DFT results

formula  space group  functional  result
orthorhombic SrCaPb  #62  r2SCAN shifted to the HSE06 gap + spin-orbit coupling  refractive index at long wavelengths 3.93; electronic permittivity 15.5; refractive index at 589 nm 3.64; birefringence at long wavelengths 0.057; birefringence at 589 nm 0.345; onset of direct absorption at 1 per μm 0.74 eV
orthorhombic MoRuRhPt  #47  r²SCAN  resistivity times mean free path along worst axis 7.16 ×10⁻¹⁶ Ω m²
triclinic C₈H₂₁NO₄S  #2  r2SCAN+rVV10  elastic constant (C44) 6.9 GPa; elastic constant (C55) 5.0 GPa; elastic constant (C66) 12.2 GPa; elastic constant (C14) -1.7 GPa; elastic constant (C15) 0.5 GPa; elastic constant (C16) -1.2 GPa
cubic NiIn₂  #225  r²SCAN  electrons per atom (filled shells, Ni 3d) 8.9; band centre from the Fermi level (filled shells, Ni 3d) -1.70 eV; electrons per atom (filled shells, In 5s) 1.1; band centre from the Fermi level (filled shells, In 5s) -5.73 eV; electrons per atom (filled shells, In 5p) 2.1; band centre from the Fermi level (filled shells, In 5p) -3.34 eV